[GGA-PBEsol] B6P5N in P31m: mean electron mass = 0.33 electron masses
[r2SCAN+D3(BJ)] BiSbTe3 in P2/m: mean electron mass = 0.12 electron masses
[rVV10] CdCl2 in R-3m: mean electron mass = 0.33 electron masses
[WC] matlockite-type BaFCl in P4/nmm: mean electron mass = 0.57 electron masses
[r²SCAN] ordered In1.5Al0.5S3 in R3: mean electron mass = 0.13 electron masses
[WC] Na2SO4 (V): mean electron mass = 0.53 electron masses
[DFT-LDA] Ge4SSeTe2 in Pm, 2D sheet, layer count 1 (remark: doubtful): mean electron mass = 0.19 electron masses
[DFT-LDA] CdPSe3 in R-3, 2D sheet, number of layers: 2: mean electron mass = 0.13 electron masses
[r²SCAN] NaLiBi2O6 in R32: mean electron mass = 0.58 electron masses
[optB88-vdW] LaScY2O6 in Cm: mean electron mass = 1.09 electron masses
[GGA-PBEsol] Mg3Zn3Te2Se4 in Cm: mean electron mass = 0.12 electron masses
[LDA (VWN)] ordered W0.5Mo0.5Te2 in Pmma (remark: doubtful): mean electron mass = 0.47 electron masses
[DFT-LDA] ZnSiN2 in P2_1/c: mean electron mass = 0.33 electron masses
[GGA-PBEsol] CsRb5Au2Ge8 in Pmm2: mean electron mass = 0.64 electron masses
[DFT-LDA] CdAlInO4 in Imma: mean electron mass = 0.23 electron masses
[DFT-LDA] In2AlGaO6 in R3: mean electron mass = 0.24 electron masses